First-principles data

We ran PET-OMAD-S+D3(BJ) (machine-learned potential) on monoclinic BiSb3STe5 (Cm) and found that its average volume per atom is 28.7 Å³/atom. When cubic intermetallic Th3Sc (Pm-3m) is calculated with DFT (r2SCAN), the average volume per atom is 30.7 Å³/atom. When In2GaAlSe6 (Cm) is calculated with PET-OMat-S+D3(BJ) (machine-learned potential), the average volume per atom is 26.5 Å³/atom. We ran PET-OMAD-S (machine-learned potential) on monoclinic Al5PAs3Sb (Cm) and found that its average volume per atom is 23.5 Å³/atom. When tetragonal Sr4Sb4BiP3 (I4mm) is calculated with DFT (PBEsol), the average volume per atom is 29.9 Å³/atom. When trigonal Ga6AsP2Sb3 (P31m) is calculated with DFT-LDA, the average volume per atom is 24.3 Å³/atom. When Ge9Sn (Cm) is calculated with PET-OMat-S (machine-learned potential), the average volume per atom is 25.2 Å³/atom. When monoclinic Al2InGaTeSe3 (Cm) is calculated with PET-OMAD-S+D3(BJ) (machine-learned potential), the average volume per atom is 25.5 Å³/atom. When monoclinic Li2SiGeO5 (Cc) is calculated with DFT-LDA, the average volume per atom is 11.6 Å³/atom. We ran DFT (PBEsol) on tetragonal hafnium niobium oxide (HfNbO4) (P-4m2) and found that its average volume per atom is 10.5 Å³/atom. We ran DFT (PBEsol) on hexagonal tantalum indium selenide (TaInSe2) (P-6m2) and found that its average volume per atom is 22.9 Å³/atom. When monoclinic tungsten molybdenum sulfide (WMoS4) (Cm) is calculated with PBE+D3(BJ), the average volume per atom is 17.3 Å³/atom. When orthorhombic Na3P2NO6 (Imm2) is calculated with DFT (PBEsol), the average volume per atom is 14.7 Å³/atom. When Mn2SiGe (P21) is calculated with PET-OMat-S (machine-learned potential), the average volume per atom is 12.6 Å³/atom. We ran DFT (PBEsol) on hexagonal Ge3Si (P63mc) and found that its average volume per atom is 22.1 Å³/atom. We ran SevenNet-l3i5 (machine-learned potential) on orthorhombic Sc2MgZnAl2O8 (Imm2) and found that its average volume per atom is 11.0 Å³/atom.